We ran PBEsol ΔSCF on r2SCAN+rVV10 geometries on a surface Rh atom (bonded to 9 Rh, and to W of the adsorbate; 0.2 Å above the adsorbate-free surface's top heavy atom) beside the adsorbed product of the step WF6 → WF5* + F* on adsorbate-free Rh(111) (coverage 1.01 per nm²) (remark: its lab check passed, but had no case like this; the product may have lower forms) and found that its core-level Rh 3d5/2 binding energy (from the Fermi level, calibrated to one measured line) is 307.36 eV and its core-level Rh 3d5/2 binding-energy shift (relative to the substrate's own line) is 0.14 eV.